First-principles data

| Compound | Space group | Case | Functional | Remark | Result |
|---|---|---|---|---|---|
| orthorhombic NbMoSe4 | Pmma, #51 | - | HSE06+D3(BJ) | doubtful: it includes the strain energy of another functional's geometry | energy difference ΔE with respect to the Pmmn ordered configuration 0.701 meV per atom |
| tetragonal Pt3Ni4Si | P4/mmm, #123 | under an applied pressure of 9 GPa | r2SCAN meta-GGA | - | volume per atom 12.0 Å^3/atom |